Calculated properties

Within r²SCAN, Si on C's site in 3C-SiC in F-43m (net spin 1 μB at charge +1 and 0 μB at charge 0) (remark: such energies were too low in their lab check) is found to have a vertical emission energy if radiative (electron capture at charge +1) of 1.37 eV and a vertical photoionization energy (hole release from charge +1) of 0.35 eV.